Calculated properties

| formula | space group | case | method | remark | smallest-magnitude principal value of the ²⁷Al hyperfine tensor [MHz] | intermediate-magnitude principal value of the ²⁷Al hyperfine tensor [MHz] | largest-magnitude principal value of the ²⁷Al hyperfine tensor [MHz] |
|---|---|---|---|---|---|---|---|
| alpha-aluminium oxide | R-3c | Feᵢ defect, charge +1, spin 3/2, about Ci symmetry, nucleus: Al with 6 O at 1.83 to 2.03 Å, 2.82 Å from the atom with the most spin, mean of 2 alike | HSE06 | the isotropic part lacks core polarization | -0.54 | -0.61 | 1.88 |
| 2H-aluminium nitride | - | O_N defect, charge 0, spin 1/2, about Cs symmetry, nucleus: Al with 4 N at 1.89 to 1.92 Å, 2.95 Å from the atom with the most spin | HSE06 | this charge is never the stable one; the isotropic part lacks core polarization | -3.75 | -12.9 | -13.1 |